DFT results

With the study of doping limits (r²SCAN, against HSE06's band edges), we obtain for Al₁₁O₁₅N (space group P1) an n-type doping limit below the CBM of 1.55 eV and a p-type dopability limit above the valence band edge of 3.23 eV.
Calculations on Cu₂SiSe₂S (space group Cmc2₁) with the study of doping limits (r²SCAN, against HSE06's band edges) yield an n-type doping limit below the CBM of 1.041 eV and a p-type dopability limit above the valence band edge of -0.50 eV.
Calculations on SnCdCu₂Te₃S (space group Cm) with the study of doping limits (r²SCAN+rVV10, against HSE06's band edges) yield an n-type doping limit below the CBM of 0.28 eV, a p-type dopability limit above the valence band edge of -0.04 eV and a min(n-type doping limit below CBM, p-type doping limit above VBM) of -0.04 eV.
Calculations on tin telluride (space group Pnma) with the study of doping limits (r²SCAN+rVV10, against HSE06's band edges) yield an n-type doping limit below the CBM of -0.19 eV and a p-type dopability limit above the valence band edge of -0.46 eV.